{"formula": "Mo(cyclo[CCHCHCHCH]) adsorbed on Mo(111)", "xc": "rev-vdW-DF2", "remark": "this method missed its lab check", "formation energy E_f with respect to solid molybdenum and gaseous CH4 and H2 [eV]": 4.13}
{"formula": "low-density amorphous InGaZnO4 (5.53 g/cm³) containing one interstitial O2 molecule", "case": "avg. of sites next to voids, E_C − E_F = 0, ref. O2(g)", "xc": "HSE06 (relaxed in HSE06)", "remark": "a learned potential made the glass; not checked against measurements, and a related check on crystals missed; without dispersion", "E_form, charge state 0 [eV]": 0.46, "E_form, charge state -1 [eV]": 0.00, "E_form, charge state -2 [eV]": -0.28}
{"formula": "CNC(CH2)NC adsorbed on Rh(111)", "xc": "RPBE//rev-vdW-DF2", "remark": "the same calculation in rev-vdW-DF2 missed its lab check", "energy of formation from CH4(g), NH3(g) and H2(g) [eV]": 7.54}
{"formula": "substitutional N on the O site in amorphous In-Ga-O (In:Ga = 1:5)", "case": "O position with first-shell Ga at 1.87, 1.91, 1.92 Å in the undefected host, E_F at the CB minimum, (1/2)N2 and (1/2)O2 as energy references", "xc": "hybrid DFT (HSE06)", "remark": "a learned potential made the glass; not checked against measurements, and a related check on crystals missed; one site in one model", "E_form, charge state +1 [eV]": 5.03, "E_form, charge state -1 [eV]": 3.61}